Simulation summary

compound, space group, system, method, remark, log10 of the solubility in O atoms per host atom (100 °C), log10 of the solubility in O atoms per host atom (400 °C), log10 of the solubility in O atoms per host atom (800 °C)
Re (rhenium), "P63/mmc, no. 194", "O–vacancy complex, vacancies in thermal equilibrium, O2 partial pressure of 1 bar, neglecting compound formation", RPBE on rescaled r2SCAN geometries, not checked against measurements, -25.1, -15.9, -11.6
ZrSi2, Cmcm, "interstitial O, under 1 bar each of H2O and H2, if no compound forms", PBEsol on rescaled r2SCAN geometries, not checked against measurements, -20.1, -12.1, -8.3